First-principles data

DD-r²SCAN gives a V$_\text{B}$ center in cubic BAs (total magnetic moment 3 μB for q = 0 and 2 μB for q = -1) (remark: the spin is unsure) a generalised configuration coordinate offset ΔQ between the 0 and -1 charge states of 1.76 amu^½ Å and a peak atomic displacement for the 0/-1 charge-state pair of 0.09 angstrom.